Calculated properties

* Os adatom on Au(111): r2SCAN+rVV10 distance to the nearest Au atom (at its lowest site) 2.57 Å, height above the clean surface's outermost atom (at its lowest site) 1.74 Å, Bader charge (at its lowest site) 0.31 e, magnitude of its Hirshfeld spin moment (at its lowest site) 3.04 μB, energy in the hcp hollow less that in the fcc hollow 0.087 eV